DFT results

According to r2SCAN+D3(BJ)-ATM, an In_Au center in monoclinic AuCaZn₃ [C2/c] (1 in every 6 substituted) has an energy of substitution of 0.8 eV.

According to AM05, hexagonal Ag₃Te (101̄0) [P6₃/mmc] (10.7-Å-thick slab) has a density of states within about 0.2 eV of the Fermi energy of 0.103 states/eV per atom.

According to HSE06, Mg substituting for Co in Co2HfSi2 [I4/mmm] (1 in 10) has a density of states within about 0.4 eV of the Fermi energy of 0.310 states/eV per atom.

At the r2SCAN level, Pb3Zn2S5 [C2/m] shows a ΔE_f of -0.6 eV/atom.

According to LDA, orthorhombic IrO₄Ti (100) [Pmn2₁] (9.2-Å-thick slab) has a density of states within about 0.2 eV of the Fermi energy of 0.490 states/eV per atom.

At the r2SCAN level, a neutral Ir-on-K antisite in K2IrF6 [P-3m1] (27-atom cell) shows an average outward displacement of the defect's nearest neighbors of -0.149 angstrom and a maximum atomic displacement in the host lattice of 1.093 angstrom.

According to r2SCAN, tetragonal BaSe₄TiZn (100) [P4/nbm] (4.1-Å-thick slab) has an EA of 3.5 eV.

At the r2SCAN level, Mo2ZnO4 [P-1] shows a density of states within about 0.4 eV of the Fermi energy of 0.300 states/eV per atom.

At the MACE-MPA-0 (machine-learned potential) level, tetragonal AuIn₂Pd₂ (100) [P4/mbm] (7.4-Å-thick slab) shows a surface energy γ of 1.0 J/m².

According to PBEsol, a Pt_Ni center in orthorhombic NiP₂ [Pnnm] (1 in every 8 substituted) has a density of states within about 0.4 eV of the Fermi energy of 0.227 states/eV per atom.

At the r2SCAN level, a Heᵢ[0] center in tetragonal Ca₅Ge₃ [I4/mcm] (32-atom host supercell, Ge-rich regime) shows an E_f of 0.4 eV.

At the PBEsol level, hexagonal Gd₂Tl (112̄0) [P6₃/mmc] (5.4-Å-thick slab) shows a surface energy γ of 0.9 J/m².

At the HSE06 level, a B_N center (site 7 of 7) in rhombohedral HfN₇Ti₄Zr₂ [R3m] (with 4.76% boron) shows a density of states within about 0.4 eV of the Fermi energy of 0.284 states/eV per atom.

At the mBEEF level, a W_Ta center in trigonal BiK₃O₉Ta₂ [P3̄m1] (1 in every 4 substituted) shows a calculated E_LUMO − E_HOMO of 0.000 eV.

At the r2SCAN+D3(BJ)-ATM level, Ti2Nb5Mo [I4/mmm] shows a density of states within about 0.2 eV of the Fermi energy of 1.455 states/eV per atom.

According to HSE06, an Oᵢ[0] center in hexagonal AlGaN₂Ti₄ [P6̄m2] (32-atom supercell) has a density of states within about 0.4 eV of the Fermi energy of 0.304 states/eV per atom.

At the r2SCAN level, an Al_B center in FeB-type BTi (1 in every 16 substituted) shows an energy of substitution of 3.0 eV.

At the PBEsol level, trigonal CrKS₂ (112̄0) [P3̄m1] (7.2-Å-thick slab) shows an ionization potential (IP) of 3.1 eV.

According to v2-sregTM, a neutral Y vacancy (13-fold site) in Y6RhIn2 [P-62m] (27-atom cell) has a density of states within about 0.4 eV of the Fermi energy of 1.266 states/eV per atom.

At the vdW-DF3-opt1 level, the (110) surface of Sr3CaZn2 [P4/mmm] (8.2 Å film) shows a workfunction of 2.9 eV.

At the HSE06 level, monoclinic Co₂Pd₁₂Rh [C2/m] shows a spin polarization near the Fermi level of -55.89 % and a maximum spin magnetic moment on a single atom of 2.456 μ_B.

According to r2SCAN, a Neᵢ[0] center in trigonal CsF₆HgSc [P312] (27-atom supercell, referenced to the pure elements) has an E_f of 0.0 eV.

According to HSE06, a B_Si center in Fe-langasite Fe₃NbO₁₄Si₂Sr₃ (1 in every 6 substituted) (remark: not the ground state) has an energy of substitution of 4.6 eV.

In the lab, bulk CdO (Fm-3m) shows an optical gap of 2.5 eV. According to PBEsol, tetragonal CdO (101) [I4/m] (10.4-Å-thick slab) has a calculated VBM–CBM gap of 0.9 eV.

According to RPA@r2SCAN, monoclinic BrClCs₂I₂Sn [C2/m] has an E_mix (ref. Cs₂SnCl₂I₂ and Cs₂SnBr₂I₂, both I4/mmm) of 3.424 meV/atom.

At the PBEsol level, tetragonal CuRu₄Ti₅ [P4/m] shows a density of states within about 0.4 eV of the Fermi energy of 0.602 states/eV per atom.

According to mBEEF, a Va_Mo[0] center in cubic MoV₃ [Fm3̄m] (32-atom supercell) has a density of states within about 0.4 eV of the Fermi energy of 1.364 states/eV per atom.

According to HSE06, triclinic Ga₂MgN₈P₂Zn₃ [P1] has an atomic volume of 11 Å3/atom.

According to HISS, a Sb_Se center (site 3 of 4) in monoclinic RuSe₈Ta₃ [Cm] (1 in every 16 substituted) (remark: doubtful: the cells may differ in a second way, such as a distortion that only some of them made, so their differences needn't come from the stated change) has a density of states within about 0.4 eV of the Fermi energy of 0.238 states/eV per atom.

At the vdW-DF level, a v_Cu[0] center in tetragonal AgCu₂I₄ [P4̄2m] (28-atom supercell, referenced to the pure elements) (remark: doubtful: it includes the strain energy of another functional's geometry) shows an E_f of 0.5 eV.

According to HSE06, the (010) surface of Sr2LuNbO6 [P21/c] (5.8 Å film) has an ionization potential (IP) of 5.7 eV.

According to PBEsol, cubic In₇Zn [Fm3̄m] (remark: doubtful) has a density of states within about 0.4 eV of the Fermi energy of 0.533 states/eV per atom.